DFT results

Calculations on Mg₂CdSn₃O₆ (magnesium cadmium tin oxide) (space group Cm, #8) with rVV10 yield a calculated widest gap near the Fermi level of 1.296 eV and a calculated gap between filled and empty levels of 1.296 eV.